{"formula": "ordered HfS₁.₇₅Se₀.₂₅", "sg": "Cm", "case": "sheet, 1 layer", "xc": "r2SCAN+rVV10", "directional harmonic mean hole mass ⟨1/mh*⟩⁻¹ [m_0]": 0.255}
{"formula": "LaZnIn", "sg": "P63mc", "case": "Ag substituting for Zn, 1 in 8", "xc": "DFT-LDA", "electronic DOS in a window of about ±0.4 eV centered on the Fermi energy [states/eV per atom]": 0.586}
{"formula": "InGa6P4As3", "sg": "Cm", "case": "neutral P vacancy (site 2 of 4), 42-atom cell, from the pure elements", "xc": "r2SCAN+D3(BJ)", "ΔEf [eV]": 3.92}
{"formula": "RuNi3Cu2", "sg": "P3m1", "case": "(11-20) surface, 5.1 Å film", "xc": "HSE06 hybrid DFT", "remark": "doubtful", "WF [eV]": 4.23}
{"formula": "ordered Mg₀.₃₇₅Zn₀.₆₂₅Se₀.₅Te₀.₅", "sg": "Pm", "case": "neutral V(Te) defect (site 1 of 4), 32-atom cell", "xc": "r2SCAN meta-GGA", "calculated max. energy gap near EF [eV]": 1.495, "calculated E_LUMO − E_HOMO [eV]": 1.495}
{"formula": "3R-calcium digermanide (112̄0)", "sg": "R3̄m", "case": "3.9 Å film", "xc": "r2SCAN meta-GGA", "electronic DOS in a window of about ±0.2 eV centered on the Fermi energy [states/eV per atom]": 0.370}
{"formula": "ScAgTe₂", "sg": "P3̄m1", "xc": "SOGGA", "remark": "doubtful: the gap is so narrow that the bands may be crossed or inverted", "calculated Eg (direct) [eV]": 0.805}
{"formula": "Fe3C-type Pt₃Si (001)", "case": "13.8 Å film", "xc": "BEEF-vdW", "electronic DOS in a window of about ±0.2 eV centered on the Fermi energy [states/eV per atom]": 0.441}
{"formula": "RuSnSe", "case": "(010) film, about 9 Å thick (on the ordered crystal's own axes), with S for the outermost Se", "xc": "MS1", "WF [eV]": 4.45}
{"formula": "GaSi₃C₃N", "sg": "Pm", "case": "neutral V(Ga) defect, 32-atom cell, from the pure elements", "xc": "GGA-PBEsol", "remark": "doubtful", "ΔEf [eV]": 6.03}
{"formula": "A15 V₃Al", "case": "In(Al) defect, 1 in 8", "xc": "TPSS", "electronic DOS in a window of about ±0.4 eV centered on the Fermi energy [states/eV per atom]": 1.434}
{"formula": "ordered NbW₀.₅Mo₀.₅C₂ (112̄0)", "sg": "P3m1", "case": "4.4 Å film", "xc": "HISS", "electronic DOS in a window of about ±0.2 eV centered on the Fermi energy [states/eV per atom]": 0.268}
{"formula": "TiVSn2S8", "sg": "P2/m", "case": "sheet, 2 layers", "xc": "r2SCAN meta-GGA", "electronic DOS in a window of about ±0.2 eV centered on the Fermi energy [states/eV per atom]": 0.163, "spin polarization around the Fermi energy [%]": 82.55, "highest spin magnetic moment among all atomic sites [Bohr magnetons]": 1.023}
{"formula": "Cs2GeF2Cl4", "sg": "I4/mmm", "case": "(100) surface, 10.5 Å film", "xc": "GGA-PBEsol", "E_surf [J/m2]": 0.11}
{"formula": "Si4C3Sn", "sg": "R3m", "xc": "r2SCAN meta-GGA", "electronic DOS in a window of about ±0.4 eV centered on the Fermi energy [states/eV per atom]": 0.104}
{"formula": "CuC₄N₂H₄Cl₂", "case": "Zn(Cu) defect in a sheet, 1 in 4", "xc": "DFT-LDA", "remark": "doubtful: the run may have ended in a false, metastable or unconverged electronic or spin state", "total magnetization of the cell [Bohr magnetons]": 0.000, "highest spin magnetic moment among all atomic sites [Bohr magnetons]": 0.000}